Within DFT-HSE06, Rb3K2CuAsP [R-3m] (R-3m ordering, 100% unlike pairs) is found to have a volume of 32.4 Å³ per atom.

Co3Si [Pm-3m] (ferromagnetic order) was studied in optB86b-vdW, where its formation energy equals -0.28 eV per atom.

Within PBE0, LiNbO3-type zinc metagermanate [R3c] is found to have a calculated band gap of 4.33 eV.

Experimentally, unstrained Ni (fcc, Fm-3m) has a saturation moment per atom of 0.62 μB. Within OFR2, Ni [Fm-3m] (+1% biaxial strain in the (110) plane) is found to have a net magnetic moment of 0.67 μB per atom.

LiAuAl2Se4 [I-42m] was studied in DFT-PBEsol, where its elastic constant C33 equals 69.98 GPa, its elastic constant C44 equals 17.06 GPa, its Poisson's ratio (Hill average) equals 0.355, its longitudinal speed of sound in a polycrystal equals 3.836 km/s, its transverse speed of sound in a polycrystal equals 1.819 km/s and its elastic Debye temperature equals 213.9 K.

Within MACE-MPA-0 (machine-learned potential), Pb3Hg3S4Te2 [P3m1] is found to have a formation energy of -0.25 eV per atom.

Within DFT-HSE06, Mn2Rh3Ge [P-3m1] is found to have a density of states within about 0.2 eV of the Fermi level of 0.177 states/eV per atom, a spin polarisation near the Fermi level of 16.68 % and a largest spin moment on one atom of 4.177 μB.

Sr2Sc2O5 [P4/mmm] (-3% uniaxial strain along [100], other dimensions held) was studied in SCAN+rVV10, where its mean electron effective mass equals 0.74 electron masses.